DFT results

Compound, Space group, System, Method, Remark, Defect formation energy [eV]
In5GaP4Sb2, C222, "neutral P interstitial, 24-atom cell, from the pure elements", r2SCAN meta-GGA, doubtful, 2.61
AuCoSr2N, #123, "neutral Au-on-Sr antisite defect, 30-atom cell, from the pure elements", r2SCAN meta-GGA, -, 2.51